Within DFT-r2SCAN, C on the B site in yttrium iridium boride YIr₄B₄ [#86] (1-in-16 replacement) is found to have a density of states N(E) averaged over approximately EF ± 0.4 eV of 0.280 states/eV per atom.
Li₂RaGeSe₄ (100) [#121] (7.0 Å thick layer) was studied in N12-SX, where its calculated band gap Eg equals 3.09 eV.
Within PET-OMat-S (machine-learned potential), P on the As site in hafnium rhodium arsenide HfRhAs [#62] (1-in-8 replacement) is found to have a substitutional energy of -0.86 eV.
La₆Rh₁₀Pt₂Ga₃As₉ [#5] (near pair) was studied in DFT-r2SCAN, where its minimum distance between the two platinum atoms equals 3.660 angstrom.
Within PET-OMat-S+D3(BJ) (machine-learned potential), Ge substituting for Sb in SbSeCl [R-3m] (1 in 8) is found to have a substitutional energy of 0.37 eV.
Pd substituting for Cu in stannite Cu2HgSiTe4 [I-42m] (25% Pd) was studied in DFT-r2SCAN, where its lattice parameter along the a axis equals 6.136 angstrom, its c-axis length equals 12.02 angstrom, its mean dopant–neighbour distance over the 4 closest atoms equals 2.621 angstrom and its relative variation of the volume per atom equals 0.934 %.
An atomically thin sheet of TaWS₃Se [#6] (1-layer-thick film) was studied in rev-vdW-DF2 (remark: doubtful: it includes the strain energy of another functional's geometry), where its ΔEf equals -0.94 eV per atom.
Within DFT-r2SCAN, a neutral K vacancy in K2MnSe2 [Ibam] (30-atom cell) (remark: not the ground state) is found to have a net spin magnetic moment per cell of 29 Bohr magnetons and a maximum local spin moment of 4.393 Bohr magnetons.